Simulation summary

Q: What does DFT (r2SCAN) give for an O atom (bonded to 1 In and 2 Ga; 2.89 Å from the defect) at an O vacancy (charge 0; the missing O was bonded to 1 Ga and 3 Zn; nearest metals Zn at 1.7 Å, Zn at 1.8 Å, Ga at 1.8 Å, Zn at 2.6 Å and In at 3.4 Å) in non-crystalline InGaZnO4 (remark: not checked against measurements; a learned potential made the glass; with the core hole its sign may differ)?
A: The initial-state O 1s binding-energy shift (relative to its element's mean in the defect-free film) is -0.28 eV and the initial-state O 1s binding-energy shift (relative to the same atom without the defect) is 0.01 eV.